| Compound | Space group | System | Functional | net magnetic moment μ [μ_B/atom] |
|---|---|---|---|---|
| Pd8Pt2Mn | C2/m | ↑↓↑↓ spin stacking of (110) planes | DFT (r2SCAN) | 0.00 |
| Sn2MnTe4 | C2/m | spins up-up-down | N12-SX | 0.16 |
| Pb2TiRuO6 | P4/mmm | - | r2SCAN+SOC | 0.20 |
| Ba4TiSn2RuO12 | R-3m | - | HSEsol | 0.10 |